First-principles data

The carbon-silicon pair (C<sub>O</sub>–Si<sub>Zr</sub>) in monoclinic ZrO<sub>2</sub> (charge +1, spin 1/2, on the O site with 4 Zr at a mean 2.21 Å, about C1 symmetry, nucleus: O with 1 Si at 1.65 Å and 2 Zr at 2.13 to 2.20 Å, 2.68 Å from the atom with the most spin) was studied in PBEsol on HSE06 geometries (remark: this charge is never the stable one), where its ¹⁷O isotropic hyperfine coupling constant equals -4.01 MHz, its A<sub>dip</sub>(¹⁷O) (A∥ = A<sub>iso</sub> + 2A_dip) equals -1.59 MHz, its ¹⁷O quadrupolar coupling constant C<sub>Q</sub> equals -2.78 MHz and its N↑ − N↓ in the atom's Voronoi cell equals 0.011 electrons. The hafnium-lanthanum pair (Hf<sub>Al</sub>–La<sub>Al</sub>) in alpha-Al<sub>2</sub>O<sub>3</sub> (charge +2, spin 1/2, about C1 symmetry, nucleus: O with 3 Al at 1.87 to 1.94 Å, 1 O at 2.08 Å and 1 La at 2.21 Å, 2.08 Å from the atom with the most spin) was studied in HSE06, where its ¹⁷O isotropic hyperfine coupling constant equals -76.9 MHz, its A<sub>dip</sub>(¹⁷O) (A∥ = A<sub>iso</sub> + 2A_dip) equals -63.1 MHz, its ¹⁷O quadrupolar coupling constant C<sub>Q</sub> equals -5.52 MHz, its asymmetry parameter η equals 0.32, its N↑ − N↓ in the atom's Voronoi cell equals 0.366 electrons and its site-projected net spin of s character (PAW sphere) equals 0.012 electrons. Within DD-PBE0 on HSE06 geometries, the yttrium-vacancy pair (Y<sub>Hf</sub>–V<sub>O</sub>) in ferroelectric orthorhombic HfO<sub>2</sub> (charge 0, spin 1/2, on the O site with 3 Hf at a mean 2.10 Å, about C1 symmetry, nucleus: O with 4 Hf at 2.04 to 2.25 Å, 5.46 Å from the atom with the most spin) (remark: the electron may be partly the host's own) is found to have a ¹⁷O isotropic hyperfine coupling constant of -9.58 MHz, an A<sub>dip</sub>(¹⁷O) (A∥ = A<sub>iso</sub> + 2A_dip) of -1.57 MHz, a ¹⁷O quadrupolar coupling constant C<sub>Q</sub> of -1.12 MHz and a N↑ − N↓ in the atom's Voronoi cell of 0.010 electrons.